Computed values

## Ta3FeNi (space group Cmme, No. 67), m/n superlattice, m = 2, n = 2
hybrid DFT (HSE06) results
density of states N(E) averaged over approximately E_F ± 0.4 eV: 0.590 states/eV per atom
near-E_F spin polarization: -12.33 %
maximum spin magnetic moment on a single atom: 2.688 μB

## CoNiFeCu (space group Pmm2), 1 + 1 superlattice
DFT (PBEsol) results
density of states N(E) averaged over approximately E_F ± 0.4 eV: 0.890 states/eV per atom
near-E_F spin polarization: -48.65 %
maximum spin magnetic moment on a single atom: 2.514 μB

## Co2ZrGe2 (space group I4/mmm)
rSCAN results
density of states N(E) averaged over approximately E_F ± 0.4 eV: 0.621 states/eV per atom

## body-centered cubic Au
PBEsol+D3 results
density of states N(E) averaged over approximately E_F ± 0.4 eV: 0.276 states/eV per atom

## Hf2Sn2S2Se5Te (space group P3m1, No. 156), m/n superlattice, m = 4, n = 4
DFT-LDA results
density of states N(E) averaged over approximately E_F ± 0.4 eV: 0.159 states/eV per atom

## Nb2Mo2C3 (space group R-3m), 2 + 2 superlattice
DFT-LDA results
density of states N(E) averaged over approximately E_F ± 0.4 eV: 0.455 states/eV per atom

## HfZrTi2Ge8 (space group Pmm2, No. 25), m/n superlattice, m = 2, n = 2
rMS-RPBEl results
remark: doubtful: the k-mesh, or the interpolation on it, may be too coarse
density of states N(E) averaged over approximately E_F ± 0.4 eV: 0.331 states/eV per atom

## Ba2Mg4CoPt (space group C2/m, No. 12), m/n superlattice, m = 2, n = 2
DFT (r2SCAN) results
density of states N(E) averaged over approximately E_F ± 0.4 eV: 0.548 states/eV per atom
near-E_F spin polarization: -4.53 %
maximum spin magnetic moment on a single atom: 1.647 μB